Computed values

| compound | method | remark | result |
|---|---|---|---|
| CrO2Cl2 + SiH2Cl2 → CrO2(SiHCl2)Cl + HCl (silylation, gas phase) | ωB97M-V on a saddle from the learned potential OrbMol-v2 | not checked against measurements; DFT didn't confirm this saddle | transition-state electronic energy relative to the separated reactants (singlet path) 135.9 kJ/mol |
| formation of RuH3(NH2)(PF3)3 from RuH2(PF3)3 and NH3 by gas-phase oxidative addition | PW6B95-D3(BJ) on a saddle from the learned potential OrbMol-v2 | not checked against measurements; DFT didn't confirm this saddle | transition-state electronic energy relative to the separated reactants (triplet path) 306.2 kJ/mol |